First-principles data

- C12H16HgN2S8 (C2/m): rVV10 volume 13.7 Å³ per atom
- TiMnIrPt (Pmmm): MACE-MPA-0 (machine-learned potential) volume 14.7 Å³ per atom
- CoAuCu4 (Pmmm): GGA-PBEsol volume 12.2 Å³ per atom
- AuAlBrI3 (P1): LDA volume 33.7 Å³ per atom